Calculated properties

HSE06@PBE predicts that SnWS5 (C2) (+3% shear strain between [010] and [100]) (remark: doubtful: the cells may differ in a second way, such as a distortion that only some of them made, so their differences needn't come from the stated change) has a computed direct gap E$_g$,dir of 1.139 eV.